| formula | system | method | remark | result |
|---|---|---|---|---|
| otherwise clean Si(001)-2×1 at ε∥ = +3.0% | reaction SiH2* → SiH* + H* (decomposition of an adsorbed fragment; the group's H moves to a surface Si atom that is bonded to its site) bridging neighbouring atoms of two dimers in one row (Si and Si), periodic surface cell, 2.51 nm² | RPBE//r2SCAN+rVV10 | r2SCAN+rVV10 missed its lab check on barriers; a bare dimer is flat rather than buckled in some state; a state with two lone dangling bonds may have a lower, spin-polarized form; on this stretched face a flat dimer may be lower; the reference surface isn't in its lowest form | energy barrier measured from the start of the path 0.69 eV; reverse reaction barrier 0.66 eV; overall reaction barrier, maximum energy rise from any state to a subsequent state 0.80 eV |
| α-quartz SiO2(0001) with 9.7 geminal silanols per nm² | etch step (*O)2SiF(OH) + HF(g) + NH3(g) → (*O)2SiF2 + H2O(g) + NH3(g) (HF replacing OH, with NH3 as the proton's relay), 1.44 nm² cell | HSE06-D3(BJ)//r2SCAN+rVV10 with a ωB97M-V cluster correction | r2SCAN+rVV10 missed its lab check on barriers; a higher saddle may lie on the way; a lower adsorbed state, with the proton already passed, may exist; a proton is already shared or passed in the adsorbed state; the saddle covers only a later part of the step; the saddle may be that of another motion | activation energy from the adsorbed state 0.51 eV; effective barrier (largest energy rise from an earlier to a later state along the pathway, including desorption) 1.21 eV |
| β-Si3N4(0001) with 6.0 NH2 and 6.0 NH per nm² | reaction N-H* + SiH2I2 → N-SiH2I* + HI (first ligand exchange), 1.50 nm² cell | r2SCAN+rVV10 | this method missed its lab check on barriers | activation energy from the adsorbed state 0.19 eV; ΔE_TS with reactants at infinite separation as reference -0.46 eV; reverse reaction barrier relative to the adsorbed product state 0.56 eV; overall reaction barrier, maximum energy rise from any state to a subsequent state, including product desorption 0.86 eV |
| TiN(100) surface without adsorbates | reaction Hf(NMe2)3* → Hf(NMe2)2* + NMe2* (further dissociation; following Hf(NMe2)4 → Hf(NMe2)3* + NMe2*; the grafted Hf is bonded to one N of the surface), periodic surface cell, 1.16 nm² | RPBE//r2SCAN+rVV10 | not checked against measurements; its electronic state is in doubt | activation energy barrier (E_a) 1.56 eV |
| amorphous Al2O3 with 7.2 OH per nm² | reaction Hf(MeCp)2Me2 → Hf(MeCp)2Me* + Me* (Hf(MeCp)2Me2 = dimethylbis(methylcyclopentadienyl)hafnium), 2.22 nm² cell | optB88-vdW//r2SCAN+rVV10 | r2SCAN+rVV10 missed its lab check on barriers; a lower path may exist; includes a surface proton's move; one patch of a glass that a learned potential made; the slab has a lower form | activation barrier from the adsorbed state 1.07 eV |
| H-terminated Si0.5Ge0.5(100)-(2×1) (one H per dimer atom) | reaction Ge-H* + Ge2H6 → Ge-GeH2(GeH3)* + H2, simulation cell cross-section 1.22 nm² | HSE06-D3(BJ)//r2SCAN+rVV10 | r2SCAN+rVV10 missed its lab check on barriers; a lower path may exist; one random arrangement of the alloy | activation barrier from the adsorbed state 1.94 eV; ΔE‡ relative to the separated reactants 1.38 eV |
| Ge(100)-(2×1), with one H on each dimer atom | etch step (*Ge)2(*GeH)GeH + H(g) → (*Ge)2GeH2 + *GeH• (H• breaking the Ge-Ge dimer bond), 1.28 nm² cell | r2SCAN+rVV10 | this method missed its lab check on barriers; for an etchant aimed at that atom, though a free one may go elsewhere; no saddle was found; semilocal DFT tends to lower or remove radicals' barriers | activation energy E_a referenced to the path's starting point 0.00 eV |
| hydroxylated monoclinic HfO2(-111) with 2.3 terminal and 2.3 bridging OH/nm² | reaction O-H* + (O)2Hf(NEtMe)2* → (O)3Hf(NEtMe)* + HNEtMe (later ligand exchange; following O-H* + Hf(NEtMe)4 → O-Hf(NEtMe)3* + HNEtMe and then O-H* + O-Hf(NEtMe)3* → (O)2Hf(NEtMe)2* + HNEtMe; the grafted Hf is bonded to three O of the surface), periodic surface cell, 1.31 nm² | HSE06-D3(BJ)//r2SCAN+rVV10 | r2SCAN+rVV10 missed its lab check on barriers; a lower path may exist | activation energy barrier (E_a) 1.21 eV; reverse reaction barrier relative to the adsorbed product state 0.46 eV; overall reaction barrier, maximum energy rise from any state to a subsequent state, including product desorption 2.59 eV |
| chlorine-terminated Si(001)-2×1 surface with one carbon atom just beneath the reaction site | reaction GeH4(g) + Cl* → H* + GeH3Cl(g) (exchange with a surface group; the two bonds swap partners) at a surface Si atom, periodic surface cell, 2.36 nm² | ωB97M-V//r2SCAN+rVV10 with a CCSD(T) cluster correction | not checked against measurements | activation energy from the adsorbed state 1.71 eV; ΔE_TS with reactants at infinite separation as reference 1.55 eV; reverse reaction barrier relative to the adsorbed product state 1.59 eV; overall reaction barrier, maximum energy rise from any state to a subsequent state, including product desorption 1.71 eV |